Ti4NiGe3 (space group No. 140), (101) surface plane, 11.0 Å thick film by HISS (remark: doubtful) → WF 4.0 eV
Nb6MoCr (space group No. 139), (100) surface plane, 4.5 Å thick film by DFT (PBEsol) → WF 4.5 eV
Ti2Mo2N3 (space group No. 139), (100) surface plane, 10.5 Å thick film by HSE06 hybrid DFT → WF 3.2 eV
IrAuSn4, (101)-oriented film, film thickness ~11 Å, {111}-oriented with respect to the parent cubic axes, Ge in place of the outermost Sn by rMS-RPBEl → WF 4.4 eV
MoSn4S10 (space group C2/m), sheet, 1 layer by DFT-LDA (remark: doubtful: the cells may differ in a second way, such as a distortion that only some of them made, so their differences needn't come from the stated change) → WF 6.2 eV
Ba7Sr4Ca, (10-10)-oriented film, slab thickness of about 12 Å, indexed in the ordered cell, Ba atoms nearest the surface replaced with Rb by DFT (PBEsol) → WF 2.3 eV
CrTiZrN3 (space group No. 107), (110) surface plane, 8.7 Å thick film by r2SCAN+rVV10 → WF 2.8 eV
Pt2GeSi2 (space group P21/m), (010) surface, 5.4 Å film by TM → WF 4.6 eV
Sr4ZnIn, (110)-oriented film, ca. 8 Å thick, outermost indium exchanged for cadmium by r2SCAN meta-GGA → WF 2.7 eV
NiCuTe (space group No. 216), (110) surface plane, 10.2 Å thick film by DFT (PBEsol) → WF 4.8 eV
PtSi2 (space group No. 58), (110) surface plane, 12.3 Å thick film by DFT (PBEsol) → WF 4.6 eV
MnFe2Ni3 (space group No. 38), (010) surface plane, 3.4 Å thick film by r2SCAN meta-GGA → WF 4.3 eV
Rh8Cu (space group No. 139), (100) surface plane, 8.0 Å thick film by BLYP → WF 3.9 eV
Mn2Fe2PdNi3 (space group No. 123), (110) surface plane, 5.6 Å thick film by r2SCAN meta-GGA → WF 4.5 eV
V2WRh (space group No. 123), (110) surface plane, 6.4 Å thick film by HISS+SOC → WF 4.5 eV
Rh4NiIn5 (space group No. 123), (110) surface plane, 8.8 Å thick film by r2SCAN+rVV10 → WF 4.6 eV